DFT results

Within MACE-MPA-0 (machine-learned potential), LiNiGa$_{6}$ in P4/mmm is found to have a lowest optical phonon at the zone centre (negative if imaginary) of -68.00 cm⁻¹. Sr2NF in Fd-3m was studied in SevenNet-l3i5+D3(BJ) (machine-learned potential), where its lowest optical phonon at the zone centre (negative if imaginary) equals 90.19 cm⁻¹. Within r²SCAN+D3(BJ), La$_{2}$SiBr$_{2}$ in P$\bar{3}$m1 is found to have a lowest optical phonon at the zone centre (negative if imaginary) of 66.19 cm⁻¹. Y$_{2}$CrNiGe$_{4}$ in Amm2 was studied in PBEsol (remark: not the ground state), where its lowest optical phonon at the zone centre (negative if imaginary) equals 50.86 cm⁻¹. TaZn$_{3}$ in P$\bar{6}$m2 was studied in HSE06, where its lowest optical phonon at the zone centre (negative if imaginary) equals 74.99 cm⁻¹. Within MACE-MPA-0 (machine-learned potential), CrNi$_{6}$Pb in P4/mmm is found to have a lowest optical phonon at the zone centre (negative if imaginary) of 82.75 cm⁻¹. Pb$_{3}$Cd$_{2}$S$_{5}$ in R$\bar{3}$m was studied in MACE-MPA-0 (machine-learned potential), where its lowest optical phonon at the zone centre (negative if imaginary) equals 28.69 cm⁻¹. Within HSE06, LaIr$_{2}$Al$_{2}$ in I4/mmm is found to have a lowest optical phonon at the zone centre (negative if imaginary) of 99.88 cm⁻¹. TaWAl$_{6}$ in C2/m was studied in MACE-MPA-0 (machine-learned potential), where its lowest optical phonon at the zone centre (negative if imaginary) equals 123.2 cm⁻¹. MnTiSb$_{2}$ in P$\bar{3}$m1 was studied in PET-OMat-S (machine-learned potential), where its lowest optical phonon at the zone centre (negative if imaginary) equals 130.4 cm⁻¹. Within PET-OMat-S (machine-learned potential), PtRu2NiGe4 in Pm is found to have a lowest optical phonon at the zone centre (negative if imaginary) of 81.75 cm⁻¹. Within LDA, RbRhSe$_{2}$ in R$\bar{3}$m is found to have a lowest optical phonon at the zone centre (negative if imaginary) of 86.46 cm⁻¹.